DFT results

| compound | space group | method | remark | result |
|---|---|---|---|---|
| monoclinic LaNb₂O₆ | C2/m, #12 | DFT-r2SCAN | - | total magnetic moment per atom 0.0 μB/atom |
| tetragonal PtSe₄Y₂ | P4/mmm, #123 | r2SCAN+rVV10 | - | theoretical density 6.76 g cm⁻³; decomposition energy (negative if stable) 197 meV/atom; cohesion energy 5.14 eV atom⁻¹; electronic DOS g(EF) 0.11 per eV per atom |
| hexagonal Ca₇Ni₁₃ | P6̄m2, #187 | DFT-r2SCAN | the magnetic order is undecided | total magnetic moment per atom 0.1 μB/atom |
| monoclinic CoPdSr | P2₁/m, #11 | DFT-r2SCAN | - | mean atomic volume 21 A^3/atom |